First-principles data

Compound, Space group, Case, Functional, Calculated band gap [eV], measured
K3Ca2F7, I4/mmm, -, HSE, 8.1, -
BiSeI (bismuth selenoiodide), P21/m, "(100) biaxial strain, ε = +1%", rev-vdW-DF2, 1.1, unstrained BiSeI (Pnma): optical gap = 1.28 eV (optical absorption)
TeO2 (tellurium dioxide), Ima2, -, HSE, 3.9, "TeO2 (α, P41212): optical gap = 3.75 eV"
BaO9Sb7, P4/mmm, -, HSE, 0.0, -
Li3NbS3Se, R3m, -, HSE, 3.7, -
CuO6Si2Zn, R3, -, rMS-RPBEl, 0.0, -
Cu2In3Bi2, C2/m, -, HSE12, 0.0, -
BGaIn2NP3, P1, "(010) biaxial strain, ε = -2%", GW (G0W0 from r2SCAN), 0.6, -
Na2SeO4 (sodium selenate), Cmcm, -, HSE06@PBE, 5.5, -
FeHfSb, P63mc, -, HSE, 0.0, -
Al5B2P7, R3m, under an applied pressure of 8 GPa, HSE, 1.6, -
CrMnSb2O8, Cmmm, -, AM05, 0.0, -
Mo4NbW, Cmmm, -, vdW-DF-cx, 0.0, -
CdHgMg4S6, P1, -, BLYP+D3, 2.3, -
Ag4In4S6SeTe, P1, -, WC, 0.2, -
Mg2PtAl, P63/mmc, -, r²SCAN, 0.0, -
MoPt3, P63/mmc, constrained to the MoNi3 lattice, HSE, 0.0, -
Cr2OSeBr2, Pmmn, at 1 GPa, HSE, 1.2, -
C8H32N4O16P4, I-4, under an applied pressure of 4 GPa, DD-r2SCANH, 10.2, -
AsSbY2, R-3m, -, GGA-PBEsol, 0.0, -
Hg3S2Se2Zn, Cmm2, -, B1WC, 0.6, -
SiTe4Zn2, I-42m, -, HSE, 2.2, -
Al6Si5, R-3c, uniaxial strain ∥ [0001]: -1%, HSE, 1.1, -
Ta2Si (ditantalum silicide), I4/mcm, uniaxial strain ∥ [100]: -1.6%, GGA-PBEsol, 0.0, "unstrained Ta2Si (I4/mcm): band gap = 0 eV (metallic, no gap)"
LaY3Si4, Amm2, Amm2 order with 50% unlike pairs, HSE, 0.0, -
MoNb4, R-3m, -, HSE, 0.0, -
Hg2Se3TeZn2, C2, constrained to the Cd2Zn2Se3Te lattice, HSE, 1.0, -
Sc5C, R-3m, -, TM, 0.0, -
Au5Cu3, I4mm, under an applied pressure of 2 GPa, EV93, 0.0, -
C2N2Se2Sn, P-1, -, GW (G0W0 from r2SCAN), 3.5, -
C5H8N4O4, Cc, under an applied pressure of 2 GPa, HSE06+D3(BJ), 4.8, -
InSnZr, Cmcm, -, BEEF-vdW, 0.0, -